| formula | space group | case | theory | result |
|---|---|---|---|---|
| HfTaTiO6 | Imm2 | - | DFT-r2SCAN | degree of spin polarisation around E_F 99.66 %; max. atomic spin moment m_s 0.866 μ_B |
| Ga4B3Sb7 | R3m, no. 160 | - | PET-OMat-S (machine-learned potential) | G_H 33.71 GPa; modulus of elasticity (Hill average) 84.73 GPa; single-crystal elastic constant C11 100.8 GPa; single-crystal elastic constant C12 31.34 GPa; single-crystal elastic constant C13 33.27 GPa; single-crystal elastic constant C33 128.2 GPa |
| ordered Ga0.5Al0.5N | R3m, no. 160 | constrained to the InAlN2 lattice | GW (G0W0 from PBEsol) | computed direct band gap 2.361 eV |
| HfMoO5 | C2/m, no. 12 | - | PET-OMat-S (machine-learned potential) | V/N 14.6 Å³ per atom |
| RhCo11 | Pmm2, no. 25 | - | DFT-PBEsol | V/N 10.7 Å³ per atom |
| NbWMoSi6 | I4mm, no. 107 | - | DFT-r2SCAN | E_form -0.39 eV/atom |
| ordered Ga0.875Al0.125P | P-4m2, no. 115 | biaxial ε_∥ = -1.2%, (001) plane | DFT-PBEsol | lattice strain perpendicular to the (001) planes 1.086 % |
| CoCu | P6_3/mmc, no. 194 | uniaxial strain ∥ [1-100]: +1.6% | DFT-PBEsol | computed band-gap energy 0.00 eV |